Calculated properties

[PET-OMat-S (machine-learned potential)] Sn₆Al₂Si₁₃Ge₂₁ (Cm), close pair: binding energy Eb of the defect pair (negative for attraction) = 0.215 eV
[PET-MAD-S 1.6+D3(BJ) (machine-learned potential)] H₄MgCdO₄ (C2/m): cell volume per atom = 8.8 Å³ per atom